r²SCAN molecular dynamics run on mixed NH2/OH/NH-terminated a-Si2N2O (1.7, 3.4 and 3.4 per nm² respectively), recoil ejection of Si(NH2) from the surface, kick along the outward normal to the group Si(NH2) as a whole, which has 2 Si-O and 1 Si-N bonds to the surface and whose Si lies 2.33 Å below the highest atom, 1.18 nm² cell at 0 K, one trajectory after a recoil of 21.56 eV (remark: a learned potential made the glass) finished: largest displacement of any substrate atom when the Si(NH2) fragment breaks free of the surface = 2.22 Å
r²SCAN molecular dynamics run on initially bare Ge(100), with buckled dimers (p(2×2)), then modified (added F: 6.3 per nm²), recoil ejection of GeF from the surface, kick along the outward normal to the group GeF as a whole, which has 3 Ge-Ge bonds to the surface and whose Ge lies 1.64 Å below the highest atom, 1.28 nm² cell at 0 K, one trajectory after a recoil of 6.209 eV finished: largest displacement of any substrate atom when the GeF fragment breaks free of the surface = 1.38 Å